According to BEEF-vdW, ZnLi7 in Fm-3m has a bulk modulus K of 22 GPa.